DFT results

orthorhombic Mg6ZnAl intermetallic (Cmmm, No. 65) (Cmmm atomic arrangement) was studied in DFT-r2SCAN, where its density of states within about 0.4 eV of the Fermi level equals 0.364 states/eV per atom and its energy relative to the P4/mmm order equals 1.287 meV/atom.
trigonal WTiS2Se2 (P-3m1, No. 164) (under biaxial strain of +1% in the (0001) plane) was studied in DFT (LDA), where its density of states within about 0.4 eV of the Fermi level equals 0.308 states/eV per atom.